Computed values

[rev-vdW-DF2] cleavage of CH₃CH(CH₃)OH* into CH₃CH(CH₃)O* and H* on the (0001) face of ruthenium predosed with 3.1 Me-amd per square nanometre, 1.59 nm² cell, Me-amd: N,N'-dimethylacetamidinate: length of the breaking O-H bond in the transition state = 1.39 Å, rigid-slab imaginary frequency at the first-order saddle point, given as a positive number = 1089 cm-1, net QTAIM charge on the adsorbate in the transition state = -0.43 e, ZPVE correction to the forward barrier height = -0.21 eV